Computed values

Calculations on the reaction of Rh(CH2CHCH2)3 with PH3 to form Rh(CH2CHCH2)2(PH2) and CH3CHCH2 in the gas phase with ωB97M-V//ωB97X-D3(BJ) (remark: this method missed its lab check on transition metals' reaction enthalpies) yield a reaction enthalpy at 298 K of -12.3 kJ/mol, a Gibbs energy of reaction at 100 °C and 1 bar of -28.0 kJ/mol, a Gibbs energy of reaction at 200 °C and 1 bar of -32.1 kJ/mol, a Gibbs energy of reaction at 300 °C and 1 bar of -36.0 kJ/mol and a Gibbs energy of reaction at 400 °C and 1 bar of -39.9 kJ/mol.

Calculations on an unsupported (110) film with a thickness of 1.14 nm, made of tungsten silicide (WSi2) (No. 139) (5-atomic-layer slab, ordered Cl adsorption on the top side at a coverage of 5.6 × 10¹⁴ atoms/cm²) with PBEsol on rescaled r2SCAN geometries (remark: this method missed its lab check on elements' work functions) yield a work function (mean of the top and bottom faces) of 5.08 eV.

Calculations on the aqueous oxidation of the In-As bond of In(OH)2(H2O)-AsH2 (a cluster model of InAs) by H2O2 (1 further explicit water, etchant at 1 mol/L, a second alternative to the lowest path found, multistep oxidation) with ωB97M-V/C-PCM//B3LYP-D4 (remark: this method missed its lab check; probably too high, as this functional overestimates saddles with a long O-O bond; the metal has fewer neighbors than in many solids, so may react far more easily than its film; the metal may hold too few waters; ωB97M-V's barriers on metals are below measured ones) yield a Gibbs energy barrier at 25 °C (largest rise from the reactants or any minimum reached first) of 130.7 kJ/mol.

Calculations on the recoil ejection of Br from the surface of hydroxylated m-HfO2(-111) (terminal OH: 2.3 nm⁻², bridging OH: 2.3 nm⁻²) with 3.1 nm⁻² Br replacing OH (Br atom 0.29 Å below the topmost atom, with 2 Br-Hf bonds to the surface, recoil along the outward surface normal, 1.31 nm² cell, 0 K) with r2SCAN molecular dynamics (remark: not checked against measurements; it probably comes clear as an ion, and the cost of making it neutral is counted) yield a threshold recoil energy of 6.02 eV and a ratio of the threshold recoil energy to the frozen-atom removal energy of 1.17.

Calculations on the band of the symmetric Ge-H stretch of GeH3 bonded to Si (2 modes per cell) at the reacting site after the step Ge2H6(g) → GeH3* + GeH3* (at an adatom and the nearest rest atom (bare Si and bare Si)) on clean Si(111)-2×2 with adatoms (1.5 nm² cell) with rev-vdW-DF2 (remark: the product may have lower forms) yield a mean length of the stretching bonds of 1.543 Å.

With rev-vdW-DF2, we obtain for the band of the Mo-C stretch of CH2 bonded to C and Mo (one mode per cell) at the reacting site after the step O-MoCl4* + BEt3 → O-MoEtCl3* + BEt2Cl (earlier: MoCl5 binds at O-H and loses Cl as HCl) on α-cristobalite SiO2(101) with 4.9 single silanols per nm² (1.6 nm² cell) (remark: the product may have lower forms) a mean length of the stretching bonds of 2.138 Å.

Calculations on an O atom (in C5H7O2; bonded to C, and to Al of the surface; accepting an H bond from O; O-C 1.28 Å, O-surface Al 1.86 Å) of reacted acetylacetone (enol) (split into C5H7O2 (on Al) and H (on O)) on OH-terminated α-Al2O3(1-102) with terminal and bridging OH densities of 4.1 and 4.1 nm⁻², respectively (θ = 0.82 nm⁻²) with PBEsol ΔSCF on r2SCAN+rVV10 geometries (remark: other products may be lower) yield a core-level O 1s binding energy (from the vacuum level of the adsorbate-free surface, calibrated to one measured line) of 536.94 eV and a core-level O 1s binding-energy shift (relative to the substrate's own line) of 1.07 eV.

Calculations on Na dissolved in niobium(III) nitride (NbN) (No. 187) (chemical potentials bounded by the elemental phases or spontaneous vacancy formation, competing compounds not considered) with optB86b-vdW on r2SCAN geometries (remark: not checked against measurements; a structure wasn't relaxed in its final electronic state) yield an equilibrium activation energy of diffusion as an interstitial, from its most stable site (Nb-rich) of 8.26 eV and an equilibrium activation energy of diffusion as an interstitial, from its most stable site (N-rich) of 10.93 eV.

Calculations on the gas-phase dissociative ionization e⁻ + Hf(OMe)4(PMe3) → Hf(OMe)4⁺ + PMe3 + 2 e⁻ with PBE0-D3(BJ)//ωB97X-D3(BJ) (remark: not checked against measurements) yield a thermochemical threshold energy at 0 K of 9.47 eV.

Calculations on layered hexagonal GaN alloyed with Zn and Sn (25% and 25% of the cation sublattice, respectively), flat layers imposed (zero stress, one Ga24Zn12Sn12N48 special quasirandom structure (SQS)) with r2SCAN+rVV10 (remark: not checked against measurements) yield an energy relative to the wurtzite phase of 348.6 meV per formula unit.

With r2SCAN+rVV10, we obtain for the reaction O-H* + MoO2Cl2 → O-MoO2Cl* + HCl (first ligand exchange) on hydroxylated wurtzite ZnO(10-10), with 3.0 terminal OH, 3.0 bridging OH and 3.0 H2O per nm² (1.34 nm² supercell) (remark: includes a rearrangement of the surface; other bonds change too) a zero-point correction to the adsorption energy before reaction of 0.03 eV.

With DFT-HSE06, we obtain for a Si atom (bonded to 1 H at 1.58 Å and 3 Si at 2.33 to 2.34 Å; bonded to the added H; 7.2 Å into the Si0.5Ge0.5 from the Si0.5Ge0.5/SiO2 interface at the channel's upper face) at interstitial H (charge +1; 8.1 Å into the Si0.5Ge0.5 from the Si0.5Ge0.5/SiO2 interface at the channel's lower face) in a stack of HfO2/SiO2/Si0.5Ge0.5(001) (channel strained to Si) (remark: one small model of the interface; the alloy is an ordered stand-in; includes a wider rearrangement of the stack; atoms move off their sites) an intrinsic-atomic-orbital (IAO) charge of Si (ground state) of 0.20 e.

With ωB97M-V//ωB97X-D3(BJ), we obtain for gaseous Fe(CO)3(thf) (name: tricarbonyl(tetrahydrofuran)iron) (remark: spin-contaminated) a Fe 3d share of the extra electron's orbital in the relaxed anion of 58 %, a C 2p share of the extra electron's orbital in the relaxed anion of 22 %, a O 2p share of the extra electron's orbital in the relaxed anion of 11 %, a share of the extra electron's orbital in the relaxed anion that lies outside the free atoms' occupied shells of 5 % and a root-mean-square radius of the extra electron's orbital in the relaxed anion of 1.6 Å.

With r2SCAN+rVV10, we obtain for RuO4 on unpassivated, bare Pd(111) (undissociated, 0.95 molecules/nm²) (remark: this method missed its lab check) an adsorption energy (negative if bound) of -2.55 eV.

Calculations on a Zn atom (bonded to 4 O; to 5 O without the defect; 3.23 Å from the defect) at an O vacancy with one H 4.2 Å away (charge +1; as H on metal; the missing O was bonded to 3 In and 1 Zn; the metals nearest to the vacant site are In at 2.0 Å, In at 2.3 Å, In at 2.5 Å, Zn at 2.6 Å and Zn at 2.6 Å) in amorphous In-Zn oxide (In:Zn = 1:1) with DFT-r2SCAN (remark: such values missed their lab check; a learned potential made the glass) yield a quadrupole coupling C_Q of ⁶⁷Zn of -21.0 MHz and a field-gradient asymmetry η of 0.79.

With DFT-HSE06, we obtain for a defect pair of C substituting for O and H at an interstitial site in bixbyite indium sesquioxide (No. 206) (spin-polarized, total moment 1 μB at charge state 0 and 0 μB at charge state -1) (remark: one charge is never the lowest (negative U); such values missed their lab check) a relaxation energy (charge 0, from the geometry of charge -1) of 0.84 eV, a Huang Rhys factor (charge 0, from the geometry of charge -1) of 23, an effective phonon energy (charge 0, along the 0/-1 configuration coordinate) of 32 meV, a relaxation energy (charge -1, from the geometry of charge 0) of 1.01 eV, a Huang Rhys factor (charge -1, from the geometry of charge 0) of 24 and an effective phonon energy (charge -1, along the 0/-1 configuration coordinate) of 37 meV.

With DLPNO-CCSD(T)/CBS//B3LYP-D4 plus ωB97M-V/SMD solvation, we obtain for the process HCl + Hf(OH)3(NHHfF3) → HfF3Cl + Hf(OH)3(NH2) in the aqueous phase (1 molar in pure water, molecules treated as undissociated, explicit solvent omitted) (remark: checked against only a few measurements) a Gibbs energy of reaction at 25 °C of -68.2 kJ/mol.

Calculations on an O vacancy with added F near the interface of orthorhombic Hf0.5Zr0.5O2(100) on amorphous SiO2 (5.7 Å into the amorphous SiO2 from interface 1) with DFT-HSE06 (remark: one site in one model; includes a wider rearrangement of the stack; not checked against measurements) yield a passivation reaction energy (negative if exothermic) exchanging atoms with F2 molecules (Fermi level at mid-gap of orthorhombic Hf0.5Zr0.5O2) of -4.08 eV and a passivation reaction energy (negative if exothermic) from HF, releasing 1/2 H2 (Fermi level at mid-gap of orthorhombic Hf0.5Zr0.5O2) of -1.17 eV.

Calculations on an O vacancy decorated with 2 H atoms in the interfacial region of orthorhombic HfO2(100) on amorphous SiO2 (located 0.7 Å inside the orthorhombic HfO2 layer from interface 1) with TASK (remark: one site in one model; the same calculation in HSE06 missed its lab check) yield a transition level above valence band of orthorhombic HfO2 (+2/0) of 3.91 eV and a transition level above valence band of orthorhombic HfO2 (0/-1) of 5.28 eV.

With r2SCAN ΔSCF, we obtain for an O atom (of a hydroxyl; neighbours Ga at 1.96 Å (which has 5 O), Ga at 2.28 Å (5 O), In at 2.28 Å (6 O); H at 0.990 Å; 0.99 Å from the defect) at interstitial H (charge +1; as a hydroxyl; nearest metals Ga at 2.4 Å, In at 2.6 Å, Ga at 2.7 Å, In at 2.7 Å and Ga at 2.8 Å) in amorphous In-Ga-O with In:Ga = 2:1 (remark: a learned potential made the glass; without the cell's charged background, about 0.2 eV higher per unit of positive charge) a core-level O 1s binding-energy shift (relative to its element's mean in the defect-free film) of 1.93 eV.

With LAK on r2SCAN geometries, we obtain for an O atom (bonded to 1 In and 4 Zn; 2.81 Å from the defect) at interstitial H (charge -1; as a hydroxyl; nearest metals Zn at 2.3 Å, Zn at 2.4 Å, Zn at 2.5 Å, Zn at 2.6 Å and In at 2.8 Å) in amorphous In-Ga-Zn-O (In:Ga:Zn = 2:1:3) (remark: such values missed their lab check; a learned potential made the glass; metals trap two of the electrons, and in HSE06 such forms are almost never as stable as charge +1; includes a lasting rearrangement of the glass) a quadrupole coupling C_Q of ¹⁷O of 3.00 MHz.

With optB88-vdW//rev-vdW-DF2, we obtain for the reaction Rh(EtCp)(chd)* → Rh(cyclo[CH2CHCHCHCHCH])(EtCp)* + H* on Rh(211) precovered with 7.9 O per nm² (1.78 nm² cell, chd: 1,3-cyclohexadiene) (remark: the same calculation in rev-vdW-DF2 missed its lab check on clean surfaces' barriers; the layer rearranges into a higher form than its reference, and a lower one may exist; an adsorbate's ring lies on the surface, and has nearly left its metal) an activation barrier from the adsorbed reactant of 1.24 eV.

Calculations on a Zn atom (bonded to 4 O; 3.22 Å from the defect) at an O vacancy (charge +2; the missing O was bonded to 4 In; nearest metals In at 2.3 Å, In at 2.5 Å, In at 2.6 Å, Zn at 3.2 Å and In at 3.4 Å) in amorphous In-Ga-Zn-O (In:Ga:Zn = 4:2:3) with HSE06 on r2SCAN geometries (remark: such values missed their lab check; a learned potential made the glass) yield a quadrupole coupling C_Q of ⁶⁷Zn of -32.6 MHz.

With DFT-r2SCAN, we obtain for hafnium diboride (HfB2) (No. 191) (AlB2 prototype, [2-1-10] tensile loading, all other stresses zero) (remark: past the first instability in r2SCAN) a transverse strain (perpendicular to the load and to [0001], at 27.5% tensile strain) of -1.3 %, a transverse strain (perpendicular to the load and to [0001], at 30% tensile strain) of -1.6 % and a transverse strain (perpendicular to the load and to [0001], at 32.5% tensile strain) of -1.9 %.

With HSE06//r2SCAN+rVV10, we obtain for initially bare In0.5Ga0.5As(110), after adsorbing 2.7 Cl per nm² (1.46 nm² cell) (remark: a rebuilt layer, which a real surface needn't reach; r2SCAN+rVV10 missed its lab check on level shifts; the alloy is an ordered stand-in) a shift of the vacuum level from the unmodified surface (against the potential deep in the slab) of 0.99 eV.

Calculations on a pair of substitutional Mo and Ti atoms on the Cu sublattice of copper (Cu) (No. 225) (separated by 4.41 Å, their lattice sites by 4.37 Å, 2 host atoms adjacent to both, 108-site supercell) with RPBE on rescaled r2SCAN geometries (remark: the same calculation in r2SCAN missed its lab check on indium's pairs in Cu and Ag; the interaction reaches far, so further shells and periodic images may matter) yield a binding energy (positive if they attract) of 0.183 eV.

With DFT-r2SCAN, we obtain for an O atom (bonded to 2 In and 1 Ga; 3.72 Å from the defect) at interstitial H (charge +1; as a hydroxyl; nearest metals Ga at 2.3 Å, In at 2.4 Å, In at 2.6 Å, Ga at 2.7 Å and In at 2.9 Å) in amorphous In-Ga-O with In:Ga = 1:2 (remark: not checked against measurements; a learned potential made the glass; without the cell's charged background, about 0.2 eV higher per unit of positive charge; with the core hole its sign may differ) an initial-state O 1s binding-energy shift (relative to its element's mean in the defect-free film) of 0.11 eV and an initial-state O 1s binding-energy shift (relative to the same atom without the defect) of 0.05 eV.

Calculations on a defect pair of B substituting for Si and a Si-on-N antisite defect in beta-trisilicon tetranitride (No. 176) (N site in a shell of 3 Si, mean radius 1.73 Å, charge states +1 and 0 with net moments of 1 μB and 0 μB respectively) with DD-r2SCAN (remark: the same atoms are lower as another defect; such values missed their lab check) yield an emission width at 0 K (electron capture at charge +1) of 0.75 eV and an emission width at 0 K (hole capture at charge 0) of 0.68 eV.

Calculations on the band of the N-C stretch of CH3 bonded to N (mixed with the N-C stretch of CH2 bonded to C and N; rock of CH3 bonded to C; the highest in wavenumber of 3 such; one mode per cell) at the reacting site after the step Hf(NEtMe)4 → Hf(NEtMe)3* + NEtMe* on pristine Ge(100) in the p(2×2) asymmetric-dimer structure (cell area 1.3 nm²) with rev-vdW-DF2 (remark: the product may have lower forms) yield a mean length of the stretching bonds of 1.447 Å.

With DFT-r2SCAN, we obtain for a substitutional chlorine impurity (Cl_O) in amorphous In-Ga-Zn-O of composition In:Ga:Zn = 1:3:2 (site-averaged) (remark: a learned potential made the glass; not checked against measurements) a Fermi level, counted upwards from the conduction band minimum, at which the ion takes two electrons and parts into a neutral O vacancy and a distant ion (charge +1) of 0.24 eV.

With RPBE-D3//r2SCAN+rVV10, we obtain for an aniline adsorbate on the otherwise clean GaP(110) surface (undissociated, 0.80 molecules/nm²) (remark: the same calculation in r2SCAN+rVV10 missed its lab check) an adsorption energy (negative if bound) of -1.22 eV.

Calculations on C-alloyed SrHfO3 perovskite with 1 C on the Hf sublattice per 8 formula units (SG P1, stress = 0) with r2SCAN+rVV10 (remark: not checked against measurements) yield a share of O in the valence band edge of 0.93, a share of Hf in the conduction band edge of 0.75, a share of Sr in the conduction band edge of 0.11 and a share of O in the conduction band edge of 0.10.